GGA-PBEsol predicts that MnCo2Au [Pmm2] has a density of states within about 0.2 eV of the Fermi level of 0.914 states/eV per atom, a mean Fermi velocity of 2.378 10⁵ m/s, a spin polarisation near the Fermi level of -63.30 % and a largest spin moment on one atom of 3.326 μB.

GGA-PBEsol predicts that TaSbS5 [I4mm] has a volume of 33.0 Å³ per atom.

GGA-PBEsol gives a two-dimensional crystal of HfSnS2Te2 (in-plane uniaxial ε = +1.5%, ⊥ shortest lattice translation) a transverse strain in the plane of -0.505 %.

GGA-PBE predicts that MnFeSe2 [P-3m1] has a volume of 16.6 Å³ per atom.

GGA-PBE predicts that RuNiCu [P3m1] (same cell size and shape as CoNiCu) has a mean distance to the nearest neighbour of 2.478 Å and a mean distance from the Ru site to its 12 nearest neighbours of 2.532 Å.

PET-MAD-S 1.6 (machine-learned potential) gives CdSiMoO6 [P312] an elastic constant C44 of 36.58 GPa, a Poisson's ratio (Hill average) of 0.332, a longitudinal speed of sound in a polycrystal of 6.360 km/s, a transverse speed of sound in a polycrystal of 3.187 km/s and an elastic Debye temperature of 476.0 K.

GGA-PBEsol gives Ta3FeS6 [P6_322] (ε_[0001] = -1%, uniaxial) a density of states within about 0.4 eV of the Fermi level of 0.362 states/eV per atom, a spin polarisation near the Fermi level of 2.45 %, a largest spin moment on one atom of 0.342 μB, an energy relative to the unstrained cell of 1.013 meV/atom and a uniaxial stress, positive in tension of -1.885 GPa.

SCAN gives zinc-blende GaBi [F-43m] a volume of 31.5 Å³ per atom.